Simulation summary

With optB88-vdW//rev-vdW-DF2, we obtain for SiH$_3$N(CH$_3$)$_2$* → SiH$_2$N(CH$_3$)$_2$* + H* on I-precovered, Si-terminated TaSi$_2$(10-12) (6.5 I/nm²) (1.53 nm² cell) (remark: the same calculation in rev-vdW-DF2 missed its lab check on clean surfaces' barriers; the surface itself rearranges; an adsorbed state may be short-lived; it may split as it lands; the search may have missed a lower arrangement of the layer) an intrinsic activation energy of the surface step, from the adsorbed reactant of 2.07 eV. Calculations on the bond-breaking step SiH$_4$* → SiH$_3$* + H* on oxygen-precovered ruthenium (10-15), 8.9 O nm⁻² (1.35 nm² cell) with harmonic transition-state theory on optB88-vdW//rev-vdW-DF2 (remark: the same calculation in rev-vdW-DF2 missed its lab check on clean surfaces' barriers; the layer rearranges into a higher form than its reference, and a lower one may exist; it may split as it lands; the search may have missed a lower arrangement of the layer; the saddle is mainly another motion than the bond's breaking) yield a log10(k$_1$/s⁻¹), forward step, T = 200 °C of 10.7, a log10(k$_1$/s⁻¹), forward step, T = 300 °C of 10.9 and a log10(k$_1$/s⁻¹), forward step, T = 400 °C of 11.1. Calculations on a random O atom in non-crystalline In–Ga–Zn oxide with [In]:[Ga]:[Zn] = 5:1:3 (defect-free) with LAK with a full core hole on r2SCAN geometries (remark: such values missed their lab check; a learned potential made the glass) yield a centre of gravity of the oxygen K-edge absorption spectrum over 528–548 eV, with 1 eV broadening and calibration to the measured peak of ZnO, averaged across 48 sites of 538.40 eV, a lowest of 48 site-resolved oxygen K-edge absorption centroids (taken from 528 to 548 eV, spectra broadened by 1 eV and calibrated to the experimental ZnO peak) of 537.92 eV, a centre of gravity of the oxygen K-edge X-ray absorption from 528 to 548 eV, with 1 eV broadening and the energy scale set by the measured ZnO peak, largest of 48 site values of 538.84 eV, a site-to-site variation (1σ) in the O K-edge XAS centroid energy across 48 sites of 0.24 eV and a center of gravity of the O K-edge absorption between 528 and 548 eV, averaged over the 6 sites with 2 In and 1 Ga nearest neighbors (1 eV broadening, calibrated against the experimental ZnO peak) of 538.48 eV. Calculations on the Si–Zn complex (Si$_\text{Ga}$–Zn$_\text{Ga}$) in gallium monoarsenide (charge 0, Cs symmetry, local vibrational mode: the 2nd highest of 3) with RPBE at r2SCAN's lattice yield a vibrational wavenumber in the harmonic approximation using a cell with 64 sites and a single k point of 375 cm^-1.